Crystal	Space group	Case	Functional	Calculated band gap [eV]	experiment
Al7AsP3Sb3	R3m	-	HSE12+SOC	0.91	-
La6Al3ZnCd2	Cmmm	-	HSE06 hybrid DFT	0.00	-
AlCuPdRh	F-43m	+3% (111) biaxial strain, out-of-plane dimension fixed	DFT (PBEsol)	0.00	-
wurtzite CdSe	P63mc	-	B1WC	1.46	band gap 1.7 eV (hexagonal)